crystal	symmetry	method	result
HgPbCs<sub>2</sub>Cl<sub>6</sub>	P2<sub>1</sub>/c	r2SCAN+rVV10	mass density 4.59 g/cc; decomposition energy (negative if stable) 10 meV per atom; cohesive energy E<sub>c</sub> 2.99 eV atom⁻¹
BeBCN<sub>3</sub>	P2<sub>1</sub>	r2SCAN meta-GGA	mass density 2.60 g/cc; cohesive energy E<sub>c</sub> 6.15 eV atom⁻¹